First-principles data

1. Ru2SrGeAs [I4mm], +2% biaxial strain in the (001) plane: r²SCAN (001) out-of-plane strain -1.831 %
2. AuAg2Na3F6 [C2/m]: r2SCAN+D3(BJ)-ATM volume per atom 15 Å³ per atom
3. ordered InAs0.5P0.5 [P4/mmm]: LDA volume per atom 21 Å³ per atom
4. Zn2PtPdIr2Ca4 [Cm]: PBEsol longitudinal wave speed c_L in a polycrystal 4.138 km/s, polycrystalline shear wave velocity 2.146 km/s, Debye temperature derived from elastic moduli 263.0 K